Calculated properties

The removal of one surface atom as H2O(g) on fluorinated rutile-phase TiO<sub>2</sub>(110) in a rearranged configuration with bridging and terminal fluorine, at an adsorbed HF loading of 5.2/nm² (simulation cell with a 1.15 nm² cross-section parallel to the surface) was studied in HSE06//r2SCAN+rVV10 (remark: not checked against measurements; a rebuilt layer, which a real surface needn't reach; an upper bound; sensitive to the slab's thickness), where its removal energy at the easiest site found, with any ligands taken from the surface equals 1.02 eV.
Within HSE06 on r2SCAN geometries, an O atom (bonded to 2 In and 2 Zn; 3.39 Å from the defect) at an O vacancy (charge 0; the missing O was bonded to 3 In; nearest metals In at 1.4 Å, In at 2.1 Å, In at 2.4 Å, In at 3.3 Å and In at 3.3 Å) in indium zinc oxide (amorphous, 2 In per 1 Zn) (remark: such values missed their lab check; a learned potential made the glass) is found to have a ¹⁷O quadrupole coupling constant (C_Q) of 2.63 MHz.
An O atom (bonded to 2 In, 1 Ga and 1 Zn; 3.39 Å from the defect) at an O vacancy holding one H (charge +1; as H on metal; the missing O was bonded to 2 In and 2 Zn; nearest metals Zn at 1.9 Å, In at 2.1 Å, In at 2.5 Å, Zn at 3.0 Å and Ga at 3.4 Å) in non-crystalline In–Ga–Zn oxide with [In]:[Ga]:[Zn] = 1:1:2 was studied in r²SCAN (remark: not checked against measurements; a learned potential made the glass; without the cell's charged background, about 0.2 eV higher per unit of positive charge; with the core hole its sign may differ), where its initial-state O 1s binding energy relative to the average for oxygen in the defect-free film equals 0.95 eV and its initial-state chemical shift of the O 1s XPS binding energy from the same atom's defect-free value equals 0.11 eV.
Within rev-vdW-DF2//r2SCAN+rVV10, the reaction OH(surface) + 1/2 F2(g) → F(surface) + 1/2 O2(g) + 1/2 H2(g) on hydroxylated monoclinic HfO<sub>2</sub>(-111), with 2.3 terminal OH and 2.3 bridging OH per nm², after replacing 4.6 OH per nm² by F (simulation cell with a 1.31 nm² cross-section parallel to the surface) (remark: not checked against measurements) is found to have a mean ΔE<sub>rxn</sub> from zero up to this coverage of -0.68 eV.